a-SiO2 slab with 4.1 surface OH per nm², reaction [C4H9O3P]H* + Hf(MeCp)2Me(OMe) → [C4H9O3P]Hf(MeCp)2(OMe)* + CH4 (Hf(MeCp)2Me(OMe) = methoxo(methyl)bis(methylcyclopentadienyl)hafnium) at a full inhibitor layer of butylphosphonic acid (bound by BuPO3H2 + OH* → PC4H10O3* + H2O; 3.4 per nm²), 1.45 nm² cell, gas at 10 Pa
functional: transition-state theory on ωB97M-V//r2SCAN+rVV10
remark: not checked against measurements; from a constrained structure, not a true saddle; one patch of a glass that a learned potential made; the slab has a lower form; the top may be a constrained point on the way into the layer; with estimated vibrations
Arrhenius activation energy of the surface reaction starting from the adsorbed state at 250 °C: 1.28 eV
log10 of the surface reaction rate constant relative to the adsorbed state, k in s⁻¹, T = 250 °C: -1.1
log10 of the reaction probability per surface collision at 250 °C: -10.9

β-Si3N4(0001) with 6.0 OH/nm² and 6.0 NH/nm², reaction O-H* + HfCl4 → O-HfCl3* + HCl at a full inhibitor layer of (dimethylamino)trimethylsilane (bound by SiMe3(NMe2) + H* → SiC3H9* + C2H7N; 2.0 per nm²), less one molecule per cell,, 1.50 nm² cell, gas at 10 Pa
functional: transition-state theory on ωB97M-V//r2SCAN+rVV10
remark: not checked against measurements; from a constrained structure, not a true saddle; the slab has a lower form; with estimated vibrations
Arrhenius activation energy of the surface reaction starting from the adsorbed state at 250 °C: 1.61 eV
log10 of the surface reaction rate constant relative to the adsorbed state, k in s⁻¹, T = 250 °C: -2.4
log10 of the reaction probability per surface collision at 250 °C: -2.0